Computed values

formula & symmetry & case & method & result \\
\hline
GaInO$_{4}$Zn & - & O primary knock-on atom (PKA), layered, Ga/Zn ordering, b < a < c, PKA with 3 In and 1 Zn nearest neighbours, 182 atoms at 0 K, fired roughly 3° away from [$\bar{1}$00], 30° from the closest bond, track passing 1.1 Å from the In atom 1.9 Å ahead & r2SCAN molecular dynamics & max. PKA displacement (E$_{PKA}$ = 11.9 eV) 1.74 Å; max. PKA displacement (E$_{PKA}$ = 14.3 eV) 2.93 Å \\
AlSb & F$\bar{4}$3m & Al primary knock-on atom (PKA), T = 0 K, N = 144 atoms, CN = 4 (Sb), PKA direction [0.34 0.92 -1], 49° off the PKA→Sb bond vector, impact parameter b = 1.1 Å to Al 4.2 Å ahead & r2SCAN molecular dynamics & max. PKA displacement (E$_{PKA}$ = 6.91 eV) 3.76 Å; max. PKA displacement (E$_{PKA}$ = 7.57 eV) 5.47 Å; max. PKA displacement (E$_{PKA}$ = 8.29 eV) 5.71 Å \\
GaP & F-43m & recoiling Ga atom, bonded to 4 P, 144-atom cell at 0 K, kicked along [0.34 0.92 -1], 49° from pointing at a bonded neighbour, on a line that passes 1.0 Å from the Ga atom 3.7 Å ahead & r2SCAN molecular dynamics & max. PKA displacement (E$_{PKA}$ = 6.91 eV) 2.25 Å; max. PKA displacement (E$_{PKA}$ = 8.29 eV) 2.55 Å; max. PKA displacement (E$_{PKA}$ = 9.95 eV) 2.94 Å; max. PKA displacement (E$_{PKA}$ = 10.9 eV) 3.23 Å; max. PKA displacement (E$_{PKA}$ = 11.9 eV) 4.58 Å \\
ordered In$_{0.5}$Ga$_{0.5}$As & - & In primary knock-on atom (PKA), CuAu-ordered zinc blende, PKA bonded to 4 As, 144-atom supercell, 0 K, recoil ≈3° off [100], 56° from the nearest bond direction, impact parameter 1.9 Å to the As atom 4.5 Å ahead & r2SCAN molecular dynamics & max. PKA displacement (E$_{PKA}$ = 6.91 eV) 2.77 Å; max. PKA displacement (E$_{PKA}$ = 8.29 eV) 3.14 Å; max. PKA displacement (E$_{PKA}$ = 9.95 eV) 3.44 Å; max. PKA displacement (E$_{PKA}$ = 11.9 eV) 3.69 Å; max. PKA displacement (E$_{PKA}$ = 14.3 eV) 3.90 Å; max. PKA displacement (E$_{PKA}$ = 17.2 eV) 4.08 Å \\
InP & F$\bar{4}$3m & P primary knock-on atom (PKA), 144-atom simulation box at 0 K, 4 bonded In neighbours, knock-on along [0.17 -1 0.01] at 48° to the direction towards one of them, In atom 4.6 Å forward along the recoil axis and 1.7 Å off it & r2SCAN molecular dynamics & max. PKA displacement (E$_{PKA}$ = 17.2 eV) 8.33 Å \\